ScSb<sub>3</sub>Te<sub>6</sub> (space group #166); r2SCAN+rVV10; gap slope with pressure -93.8 meV/GPa; theoretical gap slope with log volume 2.59 eV; theoretical least direct gap slope with log volume 4.59 eV; hydrostatic bulk modulus 27.6 GPa
Fe<sub>2</sub>GeO<sub>5</sub> (space group #63); r2SCAN+U; gap slope with pressure 4.5 meV/GPa; theoretical gap slope with log volume -0.89 eV; theoretical least direct gap slope with log volume -0.46 eV; log moment slope with log volume 0.10; hydrostatic bulk modulus 196 GPa
Cu<sub>3</sub>ZnO<sub>6</sub>H<sub>6</sub>Cl<sub>2</sub> (space group #164); r2SCAN+rVV10; gap slope with pressure 6.1 meV/GPa; theoretical gap slope with log volume -0.31 eV; theoretical least direct gap slope with log volume 0.22 eV; log moment slope with log volume 0.01; hydrostatic bulk modulus 50.1 GPa
GdAsTe (space group Pnma); r2SCAN+rVV10; gap slope with pressure -0.5 meV/GPa; theoretical gap slope with log volume 0.03 eV; theoretical least direct gap slope with log volume -0.40 eV; log moment slope with log volume 0.02; hydrostatic bulk modulus 69.7 GPa